DFT results

aqueous [La(C2H6O7P2)(H2O)6]⁺ ion, square antiprismatic, singlet, ligand bound by 2 phosphoryl O, protonated at alcohol O and phosphoryl O ×2; ligand, in any protonation state: 1-hydroxyethane-1,1-diphosphonate | B3LYP-D4/C-PCM with 12 explicit outer waters | average bond distance between La and the phosphoryl O of the ligand: 2.510 Å | average lanthanum–water bond length: 2.654 Å | total number of HBs donated to the outer solvating waters: 12 | number of hydrogen bonds donated to the solute by outer-shell water molecules: 7